First-principles data

Within r²SCAN, the (F_i + C_Si) complex in alpha-quartz SiO2 (total magnetic moment 1 μB for q = -2 and 0 μB for q = -3) (remark: it has rearranged away from the named sites; the pair isn't bound at some charges; an unsure charge correction; one vibration describes it poorly; such values missed their lab check) is found to have a Huang–Rhys factor in charge state -2, starting from the geometry of charge state -3 of 74, a ħω_eff, charge state q = -2, along the -2/-3 configuration coordinate of 37 meV and a ħω_eff, charge state q = -3, along the -2/-3 configuration coordinate of 41 meV.
A B_Be center in wurtzite BeO (total magnetic moment 0 μB for q = +1 and 1 μB for q = 0) was studied in HSE (remark: one charge is never the lowest (negative U); one vibration describes it poorly; from an extrapolated curve; such values missed their lab check), where its Huang–Rhys factor in charge state 0, starting from the geometry of charge state +1 equals 46.